{"compound": "MgNiTi₂O₆", "space_group": "R3", "method": "DFT (PBEsol)", "formation energy from the elements [eV atom⁻¹]": -2.60}